LAK on r²SCAN geometries gives an O atom (bonded to 1 Ga and 3 Zn; 2.76 Å from the defect) at interstitial H (charge -1; as a hydroxyl; nearest metals Zn at 2.4 Å, Ga at 2.4 Å, In at 2.7 Å, Zn at 2.8 Å and Zn at 2.8 Å) in amorphous In-Ga-Zn oxide (In:Ga:Zn = 1:3:2) (remark: such values missed their lab check; a learned potential made the glass; metals trap two of the electrons, and in HSE06 such forms are almost never as stable as charge +1) a C_Q (e²qQ/h) of ¹⁷O of -1.98 MHz.

HSE06 on r²SCAN geometries predicts that an O atom (bonded to 1 Ga and 3 Zn; 3.03 Å from the defect) at interstitial H (charge +1; as a hydroxyl; nearest metals Ga at 2.4 Å, Ga at 2.5 Å, Zn at 2.8 Å, Zn at 2.8 Å and Ga at 3.0 Å) in amorphous Ga-Zn-O with Ga:Zn = 1:1 (remark: such values missed their lab check; a learned potential made the glass) has a C_Q (e²qQ/h) of ¹⁷O of -2.88 MHz.